Within B3LYP-D4/C-PCM with no outer waters, aqueous [Zr(C5H7O2)2(H2O)4]²⁺ (square antiprismatic, singlet, ligand bound by 4 carbonyl O; ligand, in any protonation state: acetylacetonate) is found to have a shortest bond length from Zr to the ligand's carbonyl O of 2.122 Å, a longest bond length from Zr to the ligand's carbonyl O of 2.135 Å, a shortest bond length from Zr to water of 2.299 Å and a longest bond length from Zr to water of 2.336 Å.